formula, symmetry, system, functional, result
cubic Ti₃CrN (titanium chromium nitride), Pm3̄m, at a pressure of 1.5 GPa, MS2, density of states N(E) averaged over approximately EF ± 0.2 eV 0.950 states/eV per atom; electron spin polarization in an energy window around EF 19.36 %; maximum local spin moment 1.925 Bohr magnetons
orthorhombic HfSnO₄ (hafnium tin oxide), Pmmn, -, GW (G0W0@PBE), calculated bandgap energy 3.25 eV